crystal & system & functional & remark & result \\
\hline
perovskite-type SrTiO$_3$ in which hafnium replaces 1 of the titanium atoms in 4 formula units & (001) film at -3% biaxial strain, space group P4, pseudocubic axes a ≤ b, single domain at 0 K and fixed strain & GGA-PBEsol & the same calculation in r2SCAN+rVV10 missed its lab check; for one orientation of the dopants; the cell is polar, so this may be a frozen ferroelectric's response; omits the quantum motion that keeps real SrTiO3 non-polar & mean static permittivity 62.5; static permittivity normal to the film 41.1; static permittivity along a 73.2; static permittivity along b 73.2; static permittivity along c 41.1 \\
Ce-substituted Pca2₁ HfO$_2$, 6.25% of cation sites & (001) film at +1% biaxial strain, one quasi-random Hf30Ce2O64 cell & r²SCAN & not checked against measurements & mean static permittivity (at fixed strain) 24.1; static permittivity normal to the film (at fixed strain) 24.6; mean optical permittivity 4.85; static permittivity along the long axis a (at fixed strain) 20.9; static permittivity along b (at fixed strain) 26.8; static permittivity along the polar axis c (at fixed strain) 24.6 \\